Computed values

## SbSeCl (C2/m), sheet, 4 layers
r2SCAN+D3(BJ) results
E<sub>vac</sub> − E<sub>CBM</sub>: 4.86 eV

## trigonal Pt<sub>5</sub>S<sub>4</sub>Se<sub>5</sub>Te (No. 156), In substituting for Pt (InPt) (site 3 of 5), 1 of 15 replaced
SG4 results
remark: doubtful: it includes the strain energy of another functional's geometry
substitution energy E<sub>sub</sub>: 0.08 eV